First-principles data

single PtS2 sheet placed on a single polar sheet of CuGaP2Se6, cells: √3×√3 on 1×1, rotation: 30°, strained to fit: polar layer, its dipole: toward PtS2, its contact side: with Cu | optB86b-vdW (remark: not checked against measurements; the polarity is only the starting one, as the polar layer doesn't keep both) | computed band gap 0.7 eV
amorphous indium gallium zinc oxide with an atomic ratio of In:Ga:Zn = 2:3:1, O atom (bonded to 3 In and 1 Zn at 2.03 to 2.34 Å), non-defective cell, melt-quench realization 7 | r2SCAN meta-GGA (remark: such values missed their lab check; a learned potential made the glass) | nuclear quadrupole coupling constant C_Q of ¹⁷O 3.18 MHz | EFG asymmetry parameter η 0.39
aqueous-phase reaction between HF and Ga(NH2)2(NH3)(NHGa(NH2)2(NH3)) producing GaF(NH2)2(NH3) and Ga(NH2)3(NH3), 1 M in pure H2O, no dissociation, no explicit solvent waters | r2SCAN-D4/SMD//B3LYP-D4 (remark: checked against only a few measurements; the continuum hydrates HF too weakly) | ΔG_rxn at 25 °C -74.8 kJ mol⁻¹
Mo (Im-3m), Pt on Mo's site at the ⟨100⟩ edge dislocation, Burgers vector ⟨100⟩, line along ⟨011⟩, glide plane (011), one defect per 8.9 Å of line | DFT (PBEsol) | d_NN(Pt) at the dislocation core 2.58 Å | Löwdin charge on Pt at the dislocation core 0.37 e | distance of the lowest-energy site from the dislocation core centre 1.7 Å | excess Voronoi cell volume at its preferred segregation site in the solute-free core -6.2 %
amorphous In-Ga-Zn oxide (In:Ga:Zn = 5:1:6), Zn atom (bonded to 4 O; 2.97 Å from the defect) at interstitial H (charge -1; as a hydroxyl; nearest metals Zn at 2.3 Å, Zn at 2.4 Å, Zn at 2.5 Å, In at 2.5 Å and Zn at 2.8 Å) | r2SCAN meta-GGA (remark: not checked against measurements; a learned potential made the glass; it may ionize in a larger cell; metals trap two of the electrons, and in HSE06 such forms are almost never as stable as charge +1; without the cell's charged background, about 0.2 eV higher per unit of positive charge; with the core hole its sign may differ) | initial-state Zn 1s core-level binding energy shift relative to the Zn average in the defect-free film -0.13 eV | initial-state chemical shift of the Zn 1s XPS binding energy from the same atom's defect-free value -0.06 eV
Si(110), with one H on each top Si atom, then modified (added HF: 3.2 per nm²), recoil ejection of SiF3 from the surface, kick along the outward normal to the group SiF3 as a whole, which has 1 Si-Si bond to the surface and whose Si lies 0.97 Å below the highest atom, 1.25 nm² cell at 0 K, one trajectory after a recoil of 5.712 eV | r2SCAN molecular dynamics | Δz of SiF3 at 14.8 fs 0.52 Å | Δz of SiF3 at 31.3 fs 1.04 Å | Δz of SiF3 at 49.3 fs 1.54 Å | Δz of SiF3 at 70.3 fs 2.02 Å | Δz of SiF3 at 97.3 fs 2.51 Å | Δz of SiF3 at 133.3 fs 3.02 Å
hydroxylated α-Al2O3 (0001) facet with bridge-bonded OH at a surface concentration of 15.3/nm², C atom (in C2H5Al; bonded to 3 H and Al) of the adsorbed product of the step O-AlMe2* + O → O-AlMe(CH2)* + OH (earlier: AlMe3 monomer binds at O-H and loses Me as CH4), at a coverage of 0.73/nm² | PBEsol ΔSCF on r2SCAN+rVV10 geometries (remark: not checked against measurements; the product may have lower forms) | C 1s core-electron binding energy shift (ΔCEBE) relative to C attached to 3 H and Al in an isolated Al(CH3)3 molecule -1.86 eV
bare CoSi2(111), ending in a Si-Co-Si trilayer, ordered monolayer of the amine C12H27N (R-NH2 → RNH2*, R = dodecyl), 4.1 molecules/nm², 2 per cell | rev-vdW-DF2 (remark: not every molecule is bonded to the surface) | number of gauche dihedrals in the tail chains 0 per cell | average number of bonds to the surface 0.5 per molecule | adsorbate–substrate bond distance r(N–Si) 1.96 Å
clean GaN(10-10) slab, band of the antisymmetric Ga-N stretch of NH bonded to three Ga (2 modes per cell) at the reacting site after the step H2O(g) → OH* + H* (at two bonded surface atoms (bare Ga and bare N)), 1.3 nm² per periodic cell | rev-vdW-DF2 (remark: the product may have lower forms) | mean bond length ⟨r⟩ of the stretching bonds 1.952 Å
2H-molybdenum diselenide, Cr interstitial | HSE06 hybrid DFT | r_min(Cr–Se), charge state q = +2 2.54 Å | r_min(Cr–Se), charge state q = +1 2.59 Å | r_min(Cr–Se), charge state q = 0 2.58 Å
copper (Cu) (Fm-3m), ordered alloy with silicon at a site fraction x = 1/16 on the copper sublattice, neutral Cu15Si cell of space group Im-3m, uniaxial tension along [110], other stress components relaxed | r2SCAN meta-GGA | true tensile stress σ at ε = 1% 1.41 GPa | true tensile stress σ at ε = 2.5% 3.07 GPa | true tensile stress σ at ε = 5% 4.71 GPa | true tensile stress σ at ε = 6.2% 5.03 GPa | true tensile stress σ at ε = 6.9% 5.05 GPa | true tensile stress σ at ε = 7.5% 5.03 GPa
Si3N4 on polar Al0.25Ga0.75N surfaces, N atom (bonded to 2 Al at 1.83 to 1.99 Å and 2 Ga at 1.90 to 1.91 Å; 4.6 Å from the defect's centre; 1.3 Å into the Al0.25Ga0.75N from the interface at the N face (000-1) of Al0.25Ga0.75N) at an N vacancy (charge +1; 5.8 Å into the Al0.25Ga0.75N from the interface at the N face (000-1) of Al0.25Ga0.75N) in a stack | r2SCAN ΔSCF on HSE06 geometries (remark: atoms' shifts narrowly missed their lab check; one small model of the interface) | E_B(N 1s, with defect) − E_B(N 1s, same atom without defect) 1.20 eV